Simulation summary

We ran DFT-r2SCAN on a Zn atom (neighbours O at 1.90, 1.98 and 2.04 Å; H at 1.74 Å; nearest metal Ga at 2.85 Å; 1.74 Å from the defect) at an O vacancy holding one H (charge +1; as H on metal; the missing O was bonded to 2 In and 1 Zn; nearest metals Zn at 1.8 Å, In at 2.1 Å, In at 2.1 Å, Ga at 3.3 Å and Zn at 3.5 Å) in melt-quenched amorphous InGaZnO4 (quench rate 3 K/ps) (remark: such values missed their lab check; a learned potential made the glass) and found that its quadrupole coupling C_Q of ⁶⁷Zn is 24.4 MHz and its field-gradient asymmetry η is 0.62.